First-principles data

According to r2SCAN+rVV10, atomic O adsorbed on bare cubic TaN(100), distorted (coverage 0.65 per nm²) (remark: a lower magnetic state wasn't used; distant slab atoms move, so it may depend on the cell's size; the thin slab distorts; the surface is metastable, as it has a lower form; a bond of the surface opens) has a shortest bond from adsorbate O to surface Ta of 1.94 Å.